Calculated properties

Q: What does r2SCAN+rVV10 give for a surface N atom (bonded to 3 Al, and to Al of the adsorbate; 1.7 Å below the adsorbate-free surface's top heavy atom) beside the adsorbed product of the step N-AlEt2* + N2H4 → N-AlEt(NHNH2)* + C2H6 (earlier: AlEt3 monomer binds at N-H and loses Et as C2H6) on AlN(10-10) with one NH2 adsorbed at each top-layer Al site and one H at each top-layer N site (coverage 1.08 × 10¹⁴ cm⁻²) (remark: the product may have lower forms)?
A: The minimum N–Al bond length is 1.88 Å, the length of the longest nitrogen–aluminum bond is 1.90 Å and the d(N–Al_ads) is 1.93 Å.